Computed values

Formula	Space group	Method	Result	experiment
CoIn3	P42/mnm	r2SCAN	density 8.17 g/cm3; crystal binding energy relative to isolated atoms 2.99 eV per atom; density of states at the Fermi energy 0.23 per eV per atom	-
Bi₂Ca	No. 12	r²SCAN+rVV10	density 7.94 g/cm3; energy relative to competing phases 143 meV atom⁻¹; crystal binding energy relative to isolated atoms 2.93 eV per atom; density of states at the Fermi energy 0.35 per eV per atom	-
α-Bi2O3	P21/c	r²SCAN+rVV10	density 9.52 g/cm3; energy relative to competing phases -50 meV atom⁻¹; crystal binding energy relative to isolated atoms 4.07 eV per atom	density = 9.371 g/cm³ (α (bismite), 298 K, X-ray density), cohesive energy = 3.61 eV per atom (heats of formation)
V₂AgNaO₄F₄	No. 13	r2SCAN	density 4.19 g/cm3; energy relative to competing phases -34 meV atom⁻¹; crystal binding energy relative to isolated atoms 4.90 eV per atom	-
Ta₃LuO₉	No. 11	r²SCAN+rVV10	density 9.17 g/cm3; energy relative to competing phases 7 meV atom⁻¹; crystal binding energy relative to isolated atoms 7.58 eV per atom	-
Tl₂Cd₁₇	No. 166	r2SCAN	density 8.59 g/cm3; energy relative to competing phases 36 meV atom⁻¹; crystal binding energy relative to isolated atoms 1.14 eV per atom; density of states at the Fermi energy 0.32 per eV per atom	-
In3SbSe6	P-1	r²SCAN+rVV10	density 5.45 g/cm3; energy relative to competing phases 31 meV atom⁻¹; crystal binding energy relative to isolated atoms 3.25 eV per atom	-
Al₃NiMg	No. 11	r2SCAN	density 3.37 g/cm3; energy relative to competing phases 39 meV atom⁻¹; crystal binding energy relative to isolated atoms 3.73 eV per atom; density of states at the Fermi energy 0.35 per eV per atom	-